First-principles data

1. SrLaPt$_{2}$P$_{2}$ (space group P$\bar{3}$m1, No. 164), +2% biaxial strain parallel to (0001): rev-vdW-DF2 density of states within about 0.2 eV of the Fermi level 0.246 states/eV per atom
2. CaNiN (space group P4$_{2}$/mmc, No. 131): r2SCAN+rVV10 density of states within about 0.2 eV of the Fermi level 0.444 states/eV per atom
3. NbW$_{2}$S$_{3}$Te$_{3}$ (space group Cm, No. 8), (100)-plane biaxial strain: +2.4%, cell clamped out of plane: optB88-vdW density of states within about 0.2 eV of the Fermi level 0.354 states/eV per atom
4. HfTa$_{3}$N$_{4}$ (space group C2/m, No. 12), keeping the HfMo$_{3}$N$_{4}$ lattice: vdW-DF-cx density of states within about 0.2 eV of the Fermi level 0.306 states/eV per atom
5. Co5Ni (space group Cmmm), +1.6% uniaxial strain along [100], other dimensions held: HSEsol density of states within about 0.2 eV of the Fermi level 0.342 states/eV per atom, spin polarisation near the Fermi level -44.26 %, largest spin moment on one atom 2.085 μB, energy relative to the unstrained cell 2.158 meV/atom, uniaxial stress, positive in tension 3.912 GPa
6. TiRh$_{2}$Ga (space group Fm$\bar{3}$m, No. 225): HSE06 density of states within about 0.2 eV of the Fermi level 0.502 states/eV per atom, mean Fermi velocity 4.288 10⁵ m/s
7. TaMnGaC (space group P$\bar{6}$m2, No. 187): r2SCAN density of states within about 0.2 eV of the Fermi level 0.233 states/eV per atom, spin polarisation near the Fermi level -25.38 %, largest spin moment on one atom 3.206 μB
8. NbPtS4 (space group P2/m): LDA density of states within about 0.2 eV of the Fermi level 0.588 states/eV per atom
9. Sc4AuAg2Cd (space group R-3m), +3% uniaxial strain along [0001], other dimensions held: PBEsol density of states within about 0.2 eV of the Fermi level 0.906 states/eV per atom, energy relative to the unstrained cell 8.629 meV/atom, uniaxial stress, positive in tension 4.398 GPa
10. SrO$_{4}$ (space group C2/c, No. 15), [100], [010] shear strain component = +3.6%: r2SCAN density of states within about 0.2 eV of the Fermi level 1.016 states/eV per atom, energy relative to the unstrained cell 1.055 meV/atom, shear stress 0.791 GPa
11. BaZnPb6 (space group P4/mmm), on the lattice of BaZnIn6: HISS+SOC (remark: doubtful) density of states within about 0.2 eV of the Fermi level 0.339 states/eV per atom
12. Sn$_{2}$Cd$_{3}$SeTe$_{4}$ (space group I4mm, No. 107): PBEsol density of states within about 0.2 eV of the Fermi level 0.203 states/eV per atom
13. ScAl$_{2}$Ga$_{6}$ (space group P6/mmm, No. 191): PBEsol (remark: doubtful: the k-mesh, or the interpolation on it, may be too coarse) density of states within about 0.2 eV of the Fermi level 0.406 states/eV per atom
14. Ti$_{5}$Si (space group R32, No. 155), at 2.5 GPa: r2SCAN density of states within about 0.2 eV of the Fermi level 0.787 states/eV per atom
15. tetragonal Pt$_{2}$Si, +2% uniaxial deformation along [110], cell otherwise fixed: LDA density of states within about 0.2 eV of the Fermi level 0.288 states/eV per atom, mean Fermi velocity 9.391 10⁵ m/s
16. Cr$_{6}$GaGe (space group Pm$\bar{3}$, No. 200), +1.2% biaxial strain parallel to (001): r2SCAN-L density of states within about 0.2 eV of the Fermi level 0.795 states/eV per atom